Simulation summary

Compound	Symmetry	Case	Functional	Remark	Binding energy E_b (positive values indicate an attractive interaction) [eV]
molybdenum	Im-3m, #229	pair of substitutional titanium (replacing molybdenum) and interstitial boron atoms, 108-site supercell, 4.81 Å apart, sharing 1 host neighbour, B beside 6 Mo	PBEsol on rescaled r2SCAN geometries	not checked against measurements; the interaction reaches far, so further shells and periodic images may matter	0.084